Computed values

harmonic transition-state theory on RPBE//rev-vdW-DF2 predicts that HCN* → CN* + H* on Ni/Si-terminated NiSi(111) has a log10(k_rev/s⁻¹) at 300 °C, per site at unit coverages of 4.3.
HSE06 hybrid DFT gives phosphorus at the sulfur position (PS) in Zn4SeS3 (P-43m) (an ordered alloy) (remark: not checked against measurements) a zero-phonon line for electron capture in charge state 0 of 2.27 eV, a relaxation energy for electron capture in charge state 0 of 0.46 eV, an average phonon energy for electron capture in charge state 0 of 28 meV, a lower-bound Huang-Rhys factor for capture of an electron by the defect with charge 0 of 16.5, a classical NMP barrier (e⁻ capture, initial charge state 0) of 1.79 eV and a vertical emission energy for radiative electron capture by the 0 state of 1.81 eV.
HSE06 on r2SCAN+rVV10 geometries gives (Bi, Sc) co-substituted perovskite BaTiO3 (4 Bi on Ba sites and 4 Sc on Ti sites per 8 formula units) (one quasi-random cell, stress-free, space group Cc) (remark: not checked against measurements) a theoretical Eg of 4.54 eV.
r2SCAN on r2SCAN+rVV10 geometries predicts that an In atom (bonded to 3 C, and to O of the surface) of intact adsorbed (3-dimethylaminopropyl)dimethylindium on a-InGaZnO4 (6.9 OH/nm²) (coverage 0.86 per nm²) (remark: one small patch, and a learned potential made the glass; the surface is metastable, as it has a lower form; partly dissociated, with a bond stretched by over 18%; a bond of the surface opens) has a Bader charge on In in the ground state of 1.30 e, a q_Bader(In) with the core hole (hole charge included) of 1.65 e and an adsorbate's uptake of Bader electrons in response to core ionisation (overstates the charge transfer) of 0.15.
LAK with a full core hole on r2SCAN geometries gives an O atom (neighbours Ga at 1.87 Å (which has 3 O), Ga at 1.88 Å (5 O), Ga at 1.98 Å (5 O); 3.06 Å from the defect) at an O vacancy (charge 0; the missing O was bonded to 3 Ga; nearest metals Ga at 1.4 Å, Ga at 1.6 Å, Ga at 2.0 Å, Zn at 3.4 Å and Ga at 3.5 Å) in amorphous Ga-Zn oxide (Ga:Zn = 2:1) (1 eV broadening, energy scale calibrated to ZnO's measured peak) (remark: such values missed their lab check; a learned potential made the glass) an O K-edge XANES peak energy (peak 5 of 5) of 546.4 eV.
DFT (PBEsol) gives Ta randomly substituted for Mo in molybdenum (Mo) (Im-3m) (12.0 per 100 lattice sites) a volumetric mass density of 11.4 g/cc and a volume dilatation referred to a perfect lattice of as many sites (uncertain by no less than 0.5 percentage points) of 1.5 %.
r2SCAN meta-GGA predicts that polar orthorhombic (Pca21) Hf0.25Zr0.75O2 with La on 12.5% of the cation sites and compensating vacancies on 3.12% of the O sites (stress-free, one quasi-random Zr21Hf7La4O62 cell) (remark: not checked against measurements; the polar phase is strongly distorted) has a K_VRH of 181 GPa and a modulus of rigidity (Hill average) of 80 GPa.
r2SCAN-D4//ωB97X-D3(BJ) predicts that gas-phase abstraction from GeCl2 by SiCl3 to form GeCl and SiCl4 has an enthalpy of reaction at 298 K of -34.4 kJ/mol.